First-principles data

beryllium cadmium telluride BeCd<sub>5</sub>Te<sub>6</sub> (R3) by MACE-MPA-0+D3(BJ) (machine-learned potential) -> isotropic shear modulus μ (Hill approximation) 13.51 GPa, Hill Young's modulus E<sub>H</sub> 36.57 GPa, C11 59.92 GPa, C12 35.29 GPa, C13 27.10 GPa, C33 74.96 GPa
TiV<sub>3</sub>C<sub>2</sub>N<sub>2</sub> (I4/mmm) by PET-MAD-S 1.6 (machine-learned potential) -> isotropic shear modulus μ (Hill approximation) 134.2 GPa, Hill Young's modulus E<sub>H</sub> 341.5 GPa, C11 550.6 GPa, C12 101.5 GPa, C13 104.5 GPa, C33 530.3 GPa
Sc-Pt-Zn compound Sc<sub>3</sub>Pt<sub>2</sub>Zn (P4/mmm) by PET-OMat-S (machine-learned potential) -> isotropic shear modulus μ (Hill approximation) 44.91 GPa, Hill Young's modulus E<sub>H</sub> 118.4 GPa, C11 155.5 GPa, C12 100.2 GPa, C13 79.71 GPa, C33 147.9 GPa
RbMgN<sub>3</sub>O<sub>6</sub> (R3) by SevenNet-0 (machine-learned potential) -> isotropic shear modulus μ (Hill approximation) 11.55 GPa, Hill Young's modulus E<sub>H</sub> 29.90 GPa, C11 39.17 GPa, C12 16.90 GPa, C13 16.33 GPa, C33 40.26 GPa